Compound, Space group, Method, Electronic DOS in a window of about ±0.2 eV centered on the Fermi energy [states/eV per atom], Drude plasma energy ħω_p averaged over directions [eV], in-plane Drude plasma frequency [eV], Intraband plasma energy for polarisation parallel to the c axis [eV], Direction-averaged resistivity scaling figure of merit (ρ0λ) [10⁻¹⁶ Ω m²], ab-plane ρ × λ [10⁻¹⁶ Ω m²]
TaNbAu, P4/nmm, r²SCAN, 0.660, 4.733, 4.920, 4.336, 11.29, 10.23